Crystal; Symmetry; System; Functional; Remark; Specific surface energy [J m⁻²]
RbLi4La; P6/mmm; (11-20) surface, 7.8 Å film; revPBE; doubtful: it includes the strain energy of another functional's geometry; 0.26